Calculated properties

crystal	symmetry	theory	theoretical band gap [eV]
rhombohedral NaSr<sub>3</sub>FeO<sub>6</sub>	R-3c, no. 167	hybrid DFT (HSE06)	2.66
tetragonal Na<sub>2</sub>InBS<sub>4</sub>	I-4, no. 82	hybrid DFT (HSE06)	3.60
triclinic C<sub>9</sub>H<sub>24</sub>CoNP<sub>2</sub>S	P-1, no. 2	hybrid DFT (HSE06)	4.11
tetragonal Tl<sub>4</sub>Mn<sub>3</sub>Cl<sub>10</sub>	I4/mmm, no. 139	hybrid DFT (HSE06)	4.69